DFT results

We ran RPBE ΔSCF on r²SCAN+rVV10 geometries on a Cl atom (bonded to Zr, and to Ru of the surface; one of 2 alike) of intact adsorbed ZrCl4 on bare Ru(0001) (coverage 0.99 per nm²) (remark: not checked against measurements) and found that its Cl 2p3/2 BE shift (after adding the work function of the surface without adsorbates, reference: Cl attached to Zr in ZrCl₄ vapor) is -2.39 eV.

When a Cl atom (bonded to Mo; one of 4 alike) of intact adsorbed MoOCl4 on am-SiO₂ with a surface OH concentration of 4.1 per nm² (at a coverage of 0.69/nm²) is calculated with PBEsol ΔSCF on r²SCAN+rVV10 geometries (remark: not checked against measurements; one small patch, and a learned potential made the glass; the surface is metastable, as it has a lower form), the Cl 2p3/2 XPS chemical shift referenced to the Cl atom bonded to Mo in the free MoOCl₄ molecule is -1.05 eV.

We ran r²SCAN ΔSCF on r²SCAN+rVV10 geometries on a Cl atom (in CH3AlCl; bonded to Al; accepting an H bond from O) of the adsorbed product of the step O-H* + AlMe2Cl → O-AlMeCl* + CH4 on α-Al₂O₃ (0001) (hydroxylated, bridging OH: 15.3 nm⁻²) (at a coverage of 0.73/nm²) (remark: not checked against measurements; the product may have lower forms) and found that its core-level Cl 2p3/2 binding-energy shift (relative to Cl bonded to Al in gaseous AlMe2Cl) is -3.33 eV, its initial-state part of the Cl 2p3/2 shift (relative to Cl bonded to Al in gaseous AlMe2Cl) is -2.24 eV and its final-state (screening) part of the Cl 2p3/2 shift (relative to Cl bonded to Al in gaseous AlMe2Cl) is -1.09 eV.

When a Cl atom (in ClGe; bonded to Ge) of reacted GeCl4 (split into ClGe (on Ir) and 3 × Cl (on Ir)) on Ir(111) with one fcc-bound O atom per four top-layer Ir atoms (2×2 periodicity) (at a coverage of 0.98/nm²) is calculated with RPBE ΔSCF on r²SCAN+rVV10 geometries (remark: not checked against measurements; other products may be lower), the Cl 2p3/2 BE shift (after adding the work function of the surface without adsorbates, reference: Cl attached to Ge in GeCl₄ vapor) is -2.61 eV.